DFT results

| crystal | symmetry | system | theory | remark | work function [eV] | experiment |
|---|---|---|---|---|---|---|
| IrNi3Se8 | - | neutral Se vacancy (next to 3 Ni) in a sheet, 36-atom cell | GGA-PBEsol | doubtful | 5.24 | - |
| (100) tetragonal HfPt2Si2 surface | I4/mmm, #139 | 7.9 Å film | r²SCAN | - | 4.82 | - |
| (100) monoclinic RuCo2Ni2 surface | C2/m, #12 | 7.2 Å film | HISS | doubtful | 4.39 | - |
| Y6Ru5Ag | - | (001)-oriented film, about 7 Å thick ({110} on the underlying cubic axes), with Os for the outermost Ru | GGA-PBEsol | - | 3.93 | - |
| (010) orthorhombic Ag3SeF2 surface | Immm, #71 | 7.7 Å film | LDA | doubtful | 5.36 | - |
| LaIrSb | P-62m | (10-10) surface, 6.5 Å film | HSE06 | - | 2.47 | - |
| (001) monoclinic Ir2Co5 surface | C2/m, #12 | 11.2 Å film | r²SCAN | - | 4.69 | - |
| (311) Ag surface | - | 15.9 Å film | r²SCAN | doubtful | 4.17 | Ag (Fm-3m): work function = 4.26 eV (pure bulk) |
| (100) tetragonal HfZrNb2Si2 surface | I4mm, #107 | 7.6 Å film | r2SCAN+SOC | - | 3.96 | - |
| HfSn4SSe9 | - | Al substituting for Sn (site 2 of 4) in a sheet, 12.5% Al | HSE06 | doubtful | 6.44 | - |
| La2PtPd2 | Immm | (001) surface, 4.0 Å film | rev-vdW-DF2 | - | 2.72 | - |
| (11-20) rhombohedral Pd2Te3 surface | R-3m, #166 | 8.1 Å film | r²SCAN | - | 4.70 | - |